GGA-PBEsol predicts that an orthorhombic CaAu2(121) slab in Imma has a work function Φ of 3.63 eV.
r2SCAN meta-GGA gives a rhombohedral LiHf2Co2CuSn2(11-20) slab in R3m (NM calculation) a work function Φ of 3.70 eV.
r2SCAN meta-GGA gives an orthorhombic Ba3Au4Ga4(112) slab in Immm a work function Φ of 3.05 eV.
r²SCAN+rVV10 gives a monoclinic KSbTe(001) slab in P21/m a work function Φ of 3.51 eV.
r2SCAN meta-GGA predicts that a tetragonal Mn2FeN3(116) slab in I4/mmm has a work function Φ of 4.05 eV.
r2SCAN meta-GGA predicts that an orthorhombic Mn3Fe(102) slab in Pmmm has a work function Φ of 4.29 eV.
r2SCAN meta-GGA gives an orthorhombic BaAg8(150) slab in Cmcm a work function Φ of 3.64 eV.
r2SCAN meta-GGA gives a tetragonal Sc2ZrNb2Sn2H8(001) slab in P4/mmm a work function Φ of 4.87 eV.
r²SCAN+rVV10 predicts that a tetragonal ordered In0.5Ga0.5(211) slab in P4/mmm has a work function Φ of 4.09 eV.
r²SCAN+rVV10 gives a rhombohedral As3Se2(01-12) slab in R-3m a work function Φ of 4.85 eV.
r2SCAN meta-GGA gives an orthorhombic Ta5Mo4B2(170) slab in Cmmm a work function Φ of 4.52 eV.
r2SCAN meta-GGA predicts that the (331) surface of Ni2B in Fm-3m (no spin) has a work function Φ of 4.76 eV.
r²SCAN+rVV10 gives a monoclinic La4GeI5(001) slab in C2/m a work function Φ of 3.82 eV.
r²SCAN+rVV10 predicts that a tetragonal TlGeTe2(111) slab in I4/mcm has a work function Φ of 4.15 eV.
r²SCAN+rVV10 predicts that the (0001) surface of GeSe2 in R-3m has a work function Φ of 5.84 eV.
r2SCAN meta-GGA predicts that a rhombohedral CaLa2Si2S2(10-14) slab in R-3m has a work function Φ of 3.25 eV.
r2SCAN meta-GGA predicts that a tetragonal Ni11BeGe4(112) slab in I4/mmm (NM calculation) has a work function Φ of 4.94 eV.
r²SCAN+rVV10 gives a cubic cobalt mononitride(110) slab in F-43m a work function Φ of 5.12 eV.
r2SCAN meta-GGA gives a rocksalt zirconium carbide(100) slab in Fm-3m a work function Φ of 4.10 eV. In the lab, ZrC (Fm-3m) shows a work function of 3.8 eV.
r2SCAN meta-GGA gives a tetragonal Ta3Tc(110) slab in P4/mmm a work function Φ of 4.65 eV.
r²SCAN+rVV10 predicts that a trigonal In2Sn(01-12) slab in P-3m1 has a work function Φ of 4.00 eV.
r2SCAN meta-GGA gives the (110) surface of LaOs2B2 in Fddd a work function Φ of 4.27 eV.
r2SCAN meta-GGA gives the (131) surface of Y6N5 in C2/m a work function Φ of 2.24 eV.
r2SCAN meta-GGA gives a tetragonal AgCd3(110) slab in I4/mmm a work function Φ of 4.17 eV.